Crystal & Symmetry & Case & Method & Result \\
\hline
Au$_{8}$O$_{3}$S & P$\bar{4}$2m, no. 111 & - & MACE-MPA-0 (machine-learned potential) & volume 19 Å³/atom \\
ZrTi3MoN5 & R3m & -1.6% biaxial strain in the (0001) plane & PBEsol & theoretical band gap 0.0 eV \\